Calculated properties

SiH2Br2(ads) → SiHBr2(ads) + H(ads) on Si-terminated tetragonal MoSi2(112) by rev-vdW-DF2 -> Si-H separation at the saddle point for the dissociating bond 1.62 Å, rigid-slab imaginary frequency at the first-order saddle point, given as a positive number 92 cm^-1, q_Bader(ads) at the TS -0.25 e, ZPE correction to Ea,fwd -0.06 eV
the reaction SiH3N(CH3)2* → SiH2N(CH3)2* + H* on Si-terminated ZrSi2(021) (axes c < a < b) by rev-vdW-DF2 (remark: DFT didn't follow the whole path) -> Si-H separation at the saddle point for the dissociating bond 1.60 Å, rigid-slab imaginary frequency at the first-order saddle point, given as a positive number 95 cm^-1, q_Bader(ads) at the TS -0.35 e, ZPE correction to Ea,fwd 0.00 eV
dissociation of adsorbed SiH2Br into adsorbed SiHBr and H on Mo(321) by rev-vdW-DF2 (remark: the saddle has no imaginary mode on a rigid slab) -> Si-H separation at the saddle point for the dissociating bond 1.66 Å, q_Bader(ads) at the TS -0.67 e, ZPE correction to Ea,fwd -0.01 eV
the reaction SiHI* → SiI* + H* on Si-terminated tetragonal WSi2(112) by rev-vdW-DF2 (remark: the barrier may be too low, as DFT didn't follow the whole path) -> Si-H separation at the saddle point for the dissociating bond 2.01 Å, rigid-slab imaginary frequency at the first-order saddle point, given as a positive number 402 cm^-1, q_Bader(ads) at the TS -0.31 e, ZPE correction to Ea,fwd -0.05 eV
dissociation of adsorbed SiHCl2 into adsorbed SiCl2 and H on W(110) by rev-vdW-DF2 (remark: further bonds break past the saddle) -> Si-H separation at the saddle point for the dissociating bond 2.18 Å, rigid-slab imaginary frequency at the first-order saddle point, given as a positive number 622 cm^-1, q_Bader(ads) at the TS -0.67 e, ZPE correction to Ea,fwd -0.08 eV
SiH2F2(a) → SiHF2(a) + H(a) on NiSi(111)-Ni/Si by rev-vdW-DF2 -> Si-H separation at the saddle point for the dissociating bond 1.56 Å, rigid-slab imaginary frequency at the first-order saddle point, given as a positive number 32 cm^-1, q_Bader(ads) at the TS -0.05 e, ZPE correction to Ea,fwd -0.01 eV
elementary step SiH2CH3* + * → SiHCH3* + H* on Mo5Si3(110) with Si termination by rev-vdW-DF2 (remark: the barrier may be too low, as DFT didn't follow the whole path) -> Si-H separation at the saddle point for the dissociating bond 1.83 Å, rigid-slab imaginary frequency at the first-order saddle point, given as a positive number 97 cm^-1, q_Bader(ads) at the TS -0.07 e, ZPE correction to Ea,fwd -0.06 eV
elementary step SiH3* + * → SiH2* + H* on Mo3Si(110) with Si termination by rev-vdW-DF2 -> Si-H separation at the saddle point for the dissociating bond 2.32 Å, rigid-slab imaginary frequency at the first-order saddle point, given as a positive number 436 cm^-1, q_Bader(ads) at the TS -0.40 e, ZPE correction to Ea,fwd -0.06 eV
the reaction SiHCl* → SiCl* + H* on Si-terminated MnP-type RhSi(011) (axes b < a < c) by rev-vdW-DF2 -> Si-H separation at the saddle point for the dissociating bond 1.99 Å, rigid-slab imaginary frequency at the first-order saddle point, given as a positive number 179 cm^-1, q_Bader(ads) at the TS 0.17 e, ZPE correction to Ea,fwd -0.08 eV
SiH(a) → H(a) + Si(a) dissociation step on the Rh(111) facet by rev-vdW-DF2 (remark: the saddle is mainly another motion than the bond's breaking) -> Si-H separation at the saddle point for the dissociating bond 1.55 Å, rigid-slab imaginary frequency at the first-order saddle point, given as a positive number 690 cm^-1, q_Bader(ads) at the TS 0.71 e, ZPE correction to Ea,fwd -0.05 eV
H loss from SiH4* to form SiH3* and H* on the Si-terminated (111) facet of C54-type TiSi2 already bearing 7.3 Cl adatoms per nm², surface cell area 1.36 nm² by rev-vdW-DF2 (remark: the layer has a lower arrangement that the search missed; the surface itself rearranges; counts from the reactant's rearranged layer; the top may be too high, as its layer is in a higher form than the reactant's; may include a further rebuilding of the surface) -> Si-H separation at the saddle point for the dissociating bond 2.24 Å, rigid-slab imaginary frequency at the first-order saddle point, given as a positive number 438 cm^-1, q_Bader(ads) at the TS -0.59 e, ZPE correction to Ea,fwd -0.03 eV
SiHOC(CH3)(CHC(CH3)(O))(a) → SiOC(CH3)(CHC(CH3)(O))(a) + H(a) on nickel(111) by rev-vdW-DF2 -> Si-H separation at the saddle point for the dissociating bond 2.19 Å, rigid-slab imaginary frequency at the first-order saddle point, given as a positive number 552 cm^-1, q_Bader(ads) at the TS -0.02 e, ZPE correction to Ea,fwd -0.06 eV